Calculated properties

Within PET-OMat-S (machine-learned potential), InCo4U (space group F-43m) (remark: without LO-TO splitting) is found to have a top optical phonon of 305 cm⁻¹.
Within MACE-MPA-0 (machine-learned potential), Ga4Mn2Sc (space group I4/mmm) (remark: without LO-TO splitting) is found to have a top optical phonon of 277 cm⁻¹.
HfBa2OS3 (space group Immm) was studied in SevenNet-0 (machine-learned potential) (remark: without LO-TO splitting), where its top optical phonon equals 310 cm⁻¹.
AlInPSb (space group P3m1) was studied in GGA-PBEsol (remark: without LO-TO splitting), where its top optical phonon equals 404 cm⁻¹.
Cu2LaSi (space group Cmcm) was studied in PET-OMAD-S (machine-learned potential) (remark: without LO-TO splitting), where its top optical phonon equals 346 cm⁻¹.
Within PET-OMat-S (machine-learned potential), Ti2Fe7 (space group Fmmm) (remark: without LO-TO splitting) is found to have a top optical phonon of 408 cm⁻¹.
RhPt3Cu2Al3 (space group Pmm2) was studied in MACE-MPA-0 (machine-learned potential) (remark: without LO-TO splitting), where its top optical phonon equals 375 cm⁻¹.
Pb7S3Se3Te (space group R3m) was studied in SevenNet-0 (machine-learned potential) (remark: without LO-TO splitting), where its top optical phonon equals 212 cm⁻¹.
Within PET-OMat-S (machine-learned potential), Cd4Sn4S2Te5Se (space group P2/m) (remark: without LO-TO splitting) is found to have a top optical phonon of 167 cm⁻¹.
Within MACE-MPA-0 (machine-learned potential), AgPtK5O2 (space group P4/mmm) (remark: without LO-TO splitting) is found to have a top optical phonon of 436 cm⁻¹.
AuMgSb (space group F-43m) was studied in PET-OMAD-S (machine-learned potential) (remark: without LO-TO splitting), where its top optical phonon equals 197 cm⁻¹.
Fe2NbMn3 (space group P4/mmm) was studied in GGA-PBEsol (remark: without LO-TO splitting), where its top optical phonon equals 284 cm⁻¹.
Fe3TiHfSb2 (space group R3m) was studied in MACE-MPA-0 (machine-learned potential) (remark: without LO-TO splitting), where its top optical phonon equals 253 cm⁻¹.
Li4Si2S5O (space group Cm) was studied in GGA-PBEsol (remark: without LO-TO splitting), where its top optical phonon equals 606 cm⁻¹.
Within MACE-MPA-0 (machine-learned potential), Sn2CoZr4Hf2 (space group Amm2) (remark: without LO-TO splitting) is found to have a top optical phonon of 175 cm⁻¹.
BaZnPb6 (space group P4/mmm) was studied in HSE (remark: without LO-TO splitting), where its top optical phonon equals 106 cm⁻¹.
Within HSE06+D3(BJ), C2F6Hg2O6S2 (space group P-1) (at 6 GPa) (remark: without LO-TO splitting) is found to have a top optical phonon of 1310 cm⁻¹.
OsO2F4 (space group P61) (+1.5% biaxial strain in the (0001) plane, other dimensions held) was studied in PET-OMAD-S+D3(BJ) (machine-learned potential) (remark: without LO-TO splitting), where its top optical phonon equals 1005 cm⁻¹.
Within GGA-PBEsol, ScRb2SbSe4 (space group P2/m) (remark: without LO-TO splitting) is found to have a top optical phonon of 234 cm⁻¹.
Pt4Ag3 (space group I4/mmm) was studied in SevenNet-l3i5 (machine-learned potential) (remark: without LO-TO splitting), where its top optical phonon equals 158 cm⁻¹.
TlLi2Cl5 (space group I4mm) was studied in GGA-PBEsol (remark: without LO-TO splitting), where its top optical phonon equals 334 cm⁻¹.
Al4Ni2Mn (space group R-3m) was studied in PET-OMat-S (machine-learned potential) (remark: without LO-TO splitting), where its top optical phonon equals 359 cm⁻¹.
Sn4PdNiOs2Ta4 (space group I-4) was studied in MACE-MPA-0 (machine-learned potential) (remark: without LO-TO splitting), where its top optical phonon equals 199 cm⁻¹.
Fe4LaCaGe4 (space group P4/mmm) was studied in GGA-PBEsol (remark: without LO-TO splitting), where its top optical phonon equals 312 cm⁻¹.